DFT results

r²SCAN gives AgGdCuI5 in Cc (remark: the magnetic order is undecided) a magnetic moment of 0.88 μB/atom.
r2SCAN+U gives UB2O6 in C2/c, no. 15 a magnetic moment of 0.00 μB/atom.
r2SCAN+U predicts that Co(SO4)F in C2/c, no. 15 has a spin polarisation of a current along its best direction of 0.0 %, a largest altermagnetic splitting of 0.00 eV, a mean altermagnetic splitting of 0.000 eV and a lead of the best altermagnetic order over the best other of -9.4 meV per magnetic atom.
r²SCAN gives ordered P2Se0.5S2.5 in C222_1, no. 20 a formation energy of -0.14 eV/atom.
r²SCAN gives Na4Bi2HgO8 in P-1 a volume of 14.4 Å³/atom.
r2SCAN+U gives BaFeSi2O6 in P-1 a density of 3.90 g/cm³.
r2SCAN+U gives MnCr2O6 in P-1, no. 2 a formation energy of -1.96 eV/atom.
r2SCAN+rVV10 predicts that Rb3SeS2 in P31m has a formation energy of -1.10 eV/atom.
r2SCAN+U gives BiFeO3 in R-3, no. 148 a shear modulus of 24.6 GPa and a Young's modulus of 60 GPa.
PBE predicts that YCuAl3 in I4mm, no. 107 has a formation energy of -0.45 eV/atom.
r²SCAN gives Cs3PaO4 in C2 a formation energy of -2.54 eV/atom.
r2SCAN+rVV10 predicts that MnZn2As2 in Pmmn has a magnetic moment of 0.00 μB/atom.